DFT results

The (11-20) face of RbMgSbBr6 (P312, No. 149) (thickness t = 14.1 Å) was studied in PET-OMat-S (machine-learned potential), where its surface energy equals 0.11 J/m2.
The (101) surface of Hf4IrAs (P4/mcc) (8.4 Å film) was studied in r2SCAN+rVV10, where its surface energy equals 2.13 J/m2.
The (11-20) surface of 2H-BaNiO3 (P63/mmc) (11.2 Å film) was studied in HSE06 hybrid DFT, where its surface energy equals 0.91 J/m2.
Within MACE-MPA-0 (machine-learned potential), the (11-20) face of GaPbIO6 (P312, No. 149) (thickness t = 7.8 Å) is found to have a surface energy of 0.80 J/m2.
The (110) face of ZrRh5In4 intermetallic (P4/mmm, No. 123) (thickness t = 4.6 Å) was studied in DFT (PBEsol), where its surface energy equals 1.40 J/m2.
Within r2SCAN meta-GGA, the (11-20) surface of Ru2CoNi (R-3m) (6.5 Å film) (remark: doubtful) is found to have a surface energy of 2.61 J/m2.
The (100) face of GeO2 (C2/m, No. 12) (thickness t = 13.7 Å) was studied in r2SCAN+rVV10, where its surface energy equals 1.13 J/m2.
Within r2SCAN meta-GGA, the (010) surface of Ca3SiO4Br2 (P-1) (14.6 Å film) is found to have a surface energy of 0.53 J/m2.
Within MACE-MPA-0 (machine-learned potential), the (11-20) surface of Cd2Hg2SSe3 (P3m1) (6.4 Å film) is found to have a surface energy of 0.19 J/m2.
Within SOGGA, the (11-20) face of Ti4C2PSe (P-6m2, No. 187) (thickness t = 6.4 Å) (remark: doubtful: it includes the strain energy of another functional's geometry) is found to have a surface energy of 2.46 J/m2.
Within vdW-DF2, the (110) face of YHfIr2 intermetallic (P4/mmm, No. 123) (thickness t = 6.8 Å) is found to have a surface energy of 1.25 J/m2.
Within rMS-RPBEl, the (10-10) face of hafnium platinum telluride (Hf6PtTe2) (P-62m, No. 189) (thickness t = 19.8 Å) (remark: doubtful: it includes the strain energy of another functional's geometry) is found to have a surface energy of 1.28 J/m2.
The (110) surface of SrCuGe (I41md) (12.1 Å film) was studied in DFT-LDA (remark: doubtful: it includes the strain energy of another functional's geometry), where its surface energy equals 0.96 J/m2.
Within HSE06 hybrid DFT, the (101) face of TaCo4Al5 intermetallic (P4/mmm, No. 123) (thickness t = 5.6 Å) (remark: doubtful: it includes the strain energy of another functional's geometry) is found to have a surface energy of 2.97 J/m2.
Within r2SCAN+SOC, the (100) surface of PtAu3In2 (C2/m) (6.3 Å film) (remark: doubtful: it includes the strain energy of another functional's geometry) is found to have a surface energy of 0.94 J/m2.
The (110) face of TiRuRhZn intermetallic (P4mm, No. 99) (thickness t = 8.6 Å) was studied in PET-MAD-S 1.6 (machine-learned potential), where its surface energy equals 2.23 J/m2.
Within DFT-LDA, the (100) face of GeSiC2 (Ama2, No. 40) (thickness t = 13.2 Å) (remark: doubtful: it includes the strain energy of another functional's geometry) is found to have a surface energy of 0.14 J/m2.
Within DFT (PBEsol), the (11-20) face of Pb2STe (R3m, No. 160) (thickness t = 8.5 Å) is found to have a surface energy of 0.30 J/m2.
Within HSE06 hybrid DFT, the (001) surface of MgY2F8 (C2/m) (8.6 Å film) is found to have a surface energy of 0.62 J/m2.
The (110) face of rocksalt AgBr (thickness t = 14.0 Å) was studied in PET-MAD-S 1.6 (machine-learned potential), where its surface energy equals 0.35 J/m2.
Within HISS+SOC, the (11-20) surface of MgCdSeTe (R3m) (11.0 Å film) (remark: doubtful: it includes the strain energy of another functional's geometry) is found to have a surface energy of 0.33 J/m2.
The (110) face of Ti3Nb2Ru5 intermetallic (P4/mmm, No. 123) (thickness t = 8.7 Å) was studied in DFT (PBEsol), where its surface energy equals 2.57 J/m2.
Within DFT (PBEsol), the (10-11) surface of Pd2AuSn4 (R-3m) (3.7 Å film) is found to have a surface energy of 0.76 J/m2.
Within HSEsol, the (001) surface of Ca3Pt4Ga2 (C2/m) (16.9 Å film) (remark: doubtful: it includes the strain energy of another functional's geometry) is found to have a surface energy of 1.08 J/m2.
The (100) face of barium iridium oxide (Ba2IrO4) (I4/mmm, No. 139) (thickness t = 8.0 Å) was studied in HSE03 (remark: doubtful: it includes the strain energy of another functional's geometry), where its surface energy equals 0.89 J/m2.
Within HSE06 hybrid DFT, the (100) surface of Ca2HfO4 (Pbam) (5.7 Å film) is found to have a surface energy of 1.53 J/m2.
Within HSE06 hybrid DFT, the (010) face of Li2BrI (Cm, No. 8) (thickness t = 10.8 Å) is found to have a surface energy of 0.14 J/m2.
Within r2SCAN meta-GGA, the (001) surface of Sr8Ca (I4/mmm) (5.9 Å film) is found to have a surface energy of 0.37 J/m2.
The (10-10) face of Cd6SSe5 (P31m, No. 157) (thickness t = 12.8 Å) was studied in SevenNet-0+D3(BJ) (machine-learned potential), where its surface energy equals 0.42 J/m2.
The (10-10) face of silver antimonide (AgSb3) (R-3m, No. 166) (thickness t = 12.1 Å) was studied in DFT (PBEsol), where its surface energy equals 0.54 J/m2.
Within r2SCAN meta-GGA, the (11-20) surface of HfTiNi2Si2 (R3m) (7.9 Å film) is found to have a surface energy of 2.52 J/m2.
The (101) surface of MoPt (P4/mmm) (6.8 Å film) was studied in DFT-LDA (remark: doubtful: it includes the strain energy of another functional's geometry), where its surface energy equals 2.66 J/m2.